{"formula": "fcc platinum", "case": "at 5 GPa", "xc": "LDA+SOC", "D(E) averaged from about 0.2 eV below to about 0.2 eV above EF [states/eV per atom]": 1.593, "avg. Fermi velocity vF [10⁵ m/s]": 4.029}
{"formula": "Al4Ni3Co", "sg": "Im-3m", "xc": "AM05", "D(E) averaged from about 0.2 eV below to about 0.2 eV above EF [states/eV per atom]": 0.603, "spin polarisation near the Fermi level [%]": -15.71, "maximum local spin moment [μ_B]": 0.423}
{"formula": "WHfO4", "sg": "P4/mmm", "case": "(110) in-plane biaxial strain of +3%", "xc": "LDA", "D(E) averaged from about 0.2 eV below to about 0.2 eV above EF [states/eV per atom]": 0.814}
{"formula": "rock-salt ZrN", "sg": "Fm-3m", "case": "-1% uniaxial strain along [110]", "xc": "GGA-PBEsol", "D(E) averaged from about 0.2 eV below to about 0.2 eV above EF [states/eV per atom]": 0.322, "avg. Fermi velocity vF [10⁵ m/s]": 10.36, "energy relative to the unstrained structure [meV atom⁻¹]": 1.254, "uniaxial stress (+ tensile, − compressive) [GPa]": -3.375}
{"formula": "WVTiN3", "sg": "P3m1", "xc": "r²SCAN", "D(E) averaged from about 0.2 eV below to about 0.2 eV above EF [states/eV per atom]": 0.485}
{"formula": "Sn2GePb", "sg": "Pmm2", "case": "[010], [001] shear strain component = +1.2%", "xc": "GGA-PBE", "D(E) averaged from about 0.2 eV below to about 0.2 eV above EF [states/eV per atom]": 0.132}
{"formula": "TaTiN2", "sg": "P4/mmm", "case": "(001) in-plane biaxial strain of +1%", "xc": "GGA-PBEsol", "D(E) averaged from about 0.2 eV below to about 0.2 eV above EF [states/eV per atom]": 0.452, "mean in-plane stress σ∥ (positive = tensile) [GPa]": 7.305}
{"formula": "K4Sb3Br3", "sg": "Cm", "xc": "SCAN", "D(E) averaged from about 0.2 eV below to about 0.2 eV above EF [states/eV per atom]": 0.339}
{"formula": "GaSbTe3", "sg": "R3m", "case": "on the lattice of InSbTe3", "xc": "r²SCAN+rVV10", "D(E) averaged from about 0.2 eV below to about 0.2 eV above EF [states/eV per atom]": 0.240}
{"formula": "Li2AgAl", "sg": "Fm-3m", "xc": "r²SCAN", "D(E) averaged from about 0.2 eV below to about 0.2 eV above EF [states/eV per atom]": 0.287, "avg. Fermi velocity vF [10⁵ m/s]": 11.08}
{"formula": "TiHfBN", "sg": "R3m", "case": "(0001) in-plane biaxial strain of +1%", "xc": "GGA-PBE", "D(E) averaged from about 0.2 eV below to about 0.2 eV above EF [states/eV per atom]": 0.226, "avg. Fermi velocity vF [10⁵ m/s]": 4.170, "energy relative to the unstrained structure [meV atom⁻¹]": 3.020, "mean in-plane stress σ∥ (positive = tensile) [GPa]": 4.138}
{"formula": "Ni3Y2PCl", "sg": "R3m", "case": "ε_[0001] = +2%, uniaxial", "xc": "LDA", "D(E) averaged from about 0.2 eV below to about 0.2 eV above EF [states/eV per atom]": 0.506}
{"formula": "Ge5Si2C", "sg": "P3m1", "case": "ε_[11-20] = -1.5%, uniaxial", "xc": "GGA-PBEsol", "remark": "doubtful", "D(E) averaged from about 0.2 eV below to about 0.2 eV above EF [states/eV per atom]": 0.073}
{"formula": "L10 CuNi", "xc": "r²SCAN", "remark": "doubtful", "D(E) averaged from about 0.2 eV below to about 0.2 eV above EF [states/eV per atom]": 0.965}
{"formula": "GaIn3NSb3", "sg": "Pmm2", "xc": "LDA", "D(E) averaged from about 0.2 eV below to about 0.2 eV above EF [states/eV per atom]": 0.237}
{"formula": "TlAuSeTe", "sg": "P3m1", "case": "at 2 GPa", "xc": "WC", "remark": "doubtful", "D(E) averaged from about 0.2 eV below to about 0.2 eV above EF [states/eV per atom]": 0.313}